Compound; Symmetry; Theory; Reflectance at 450 nm [%]; Reflectance at 550 nm [%]; Reflectance at 633 nm [%]; Reflectance at 650 nm [%]
Zn4AuPd3; P4/mmm, #123; DFT-r2SCAN; 48; 61; 74; 77
Pd2NiTi; P4/mmm, #123; DFT-r2SCAN; 66; 68; 65; 65